Crystal & Symmetry & System & Method & Remark & Result \\
\hline
orthorhombic Ba$_{4}$SbCl$_{5}$ & Immm & - & PET-OMat-S (machine-learned potential) & - & formation energy per atom -2.30 eV/atom \\
ZrTaZn4 & F-43m & - & DFT (PBEsol) & - & lowest zone-centre optic mode frequency (negative when imaginary) 96.54 1/cm \\
NbWAsP & Imm2 & - & r2SCAN+D3(BJ)-ATM & - & formation energy per atom -0.59 eV/atom \\
trigonal HfZrTiSe$_{6}$ & P312 & P = 1 GPa & rVV10 & - & volume per atom 24.1 Å³/atom \\
triclinic FeN$_{4}$ & P$\bar{1}$ & under biaxial strain of -2% in the (001) plane & r2SCAN meta-GGA & - & distance from nitrogen to the furthest atom in its first coordination sphere 1.481 angstrom; out-of-plane strain ε$_{⊥}$ for the (001) orientation 1.096 % \\
Y2ZrP3 & I4/mmm & - & DFT (PBEsol) & - & lowest zone-centre optic mode frequency (negative when imaginary) 103.7 1/cm \\
YZn2Ga & Amm2 & - & DFT-LDA & doubtful: it includes the strain energy of another functional's geometry & formation energy per atom -0.48 eV/atom \\
BaPt3P & P4mm & - & r2SCAN meta-GGA & - & volume per atom 19.5 Å³/atom \\
tetragonal Pt$_{2}$CuAl & I4/mmm & - & PET-OMAD-S (machine-learned potential) & without LO-TO splitting & top zone-centre optical mode 286 1/cm \\
delafossite CuInO$_{2}$ & R$\bar{3}$m & - & PET-MAD-S 1.6+D3(BJ) (machine-learned potential) & - & Tr(κ$_{L}$)/3 at 300 K 17.20 W/(m K); phonon thermal conductivity κ$_{ph}$ in the plane normal to c at 300 K 14.44 W/(m K); lattice thermal conductivity in the c direction at 300 K 22.70 W/(m K); Tr(κ$_{L}$)/3 at 300 K with zero isotopic mass variance 17.51 W/(m K) \\
InGa5Se5S & Cm & at 3 GPa & r2SCAN+D3(BJ) & - & volume per atom 22.9 Å³/atom \\
hexagonal BaCd$_{2}$ & P6/mmm & - & DFT-LDA & - & lowest zone-centre optic mode frequency (negative when imaginary) 80.18 1/cm \\
rhombohedral Nb$_{2}$Ru$_{3}$Co & R$\bar{3}$m & same cell size and shape as Nb$_{2}$Fe$_{3}$Co & r2SCAN meta-GGA & - & D(E) averaged from about 0.2 eV below to about 0.2 eV above E$_{F}$ 1.058 states/eV per atom \\
tetragonal SrRhGe$_{3}$ & I4mm & P = 5 GPa & SevenNet-0 (machine-learned potential) & - & lowest zone-centre optic mode frequency (negative when imaginary) 59.86 1/cm \\
wurtzite InN & P6$_{3}$mc & applied [1$\bar{1}$00]–[0001] shear of +4.5% & GFN1-xTB (tight binding) & - & lowest zone-centre optic mode frequency (negative when imaginary) 67.71 1/cm \\
rhombohedral Ba$_{2}$CoGa & R3m & +1% [11$\bar{2}$0] uniaxial strain, lateral dimensions fixed & PBEsol+DMFT & - & largest persistent d-electron local moment in the paramagnet 0.372 μ_B; maximum instantaneous local moment of a d shell 1.451 μ_B; QP mass enhancement 1.274 \\
tetragonal Ti$_{5}$Pt$_{3}$ & P4/mmm & - & DFT (PBEsol) & - & bulk elastic modulus 181 GPa \\
Mg2Hg4S3Se3 & P2/m & - & EV93 & - & theoretical bandgap 0.00 eV \\
TiZrTaSe6 & P3m1 & - & r2SCAN+rVV10 & - & a-axis length 3.609 angstrom; lattice parameter c 18.48 angstrom; mass density 6.321 g cm⁻³; average nearest-neighbor distance ⟨d$_{NN}$⟩ 2.612 angstrom; shortest bond length from Se to its first coordination sphere 2.562 angstrom; distance from selenium to the furthest atom in its first coordination sphere 2.660 angstrom \\
monoclinic Sn$_{3}$Si$_{5}$GeC$_{3}$ & Cm & - & DFT (PBEsol) & - & bulk elastic modulus 102 GPa \\
tetragonal SrLa$_{2}$Ga$_{3}$ & P4/mmm & - & MACE-MPA-0 (machine-learned potential) & - & elastic tensor component C$_{44}$ 30.38 GPa; VRH Poisson's ratio 0.273; longitudinal sound velocity v$_{l}$ (polycrystalline) 3.489 km s⁻¹; speed of sound (shear waves, polycrystal) 1.951 km s⁻¹; Debye temperature from elastic constants 213.9 K \\
orthorhombic Ba$_{5}$SSe$_{4}$ & Immm & - & r2SCAN meta-GGA & - & volume per atom 36.0 Å³/atom \\
hexagonal NaAcSbH & P$\bar{6}$m2 & uniaxial strain ε = -1% along [0001] & HSE06 hybrid DFT & - & lowest zone-centre optic mode frequency (negative when imaginary) 72.82 1/cm \\
rhombohedral MgSnCl$_{6}$ & R$\bar{3}$ & - & DFT (PBEsol) & - & hole eff. mass (directional harmonic avg.) 0.955 m0; modulus of rigidity (Hill average) 18.52 GPa; E$_{VRH}$ 45.05 GPa; elastic tensor component C$_{11}$ 44.20 GPa; elastic tensor component C$_{12}$ 8.52 GPa \\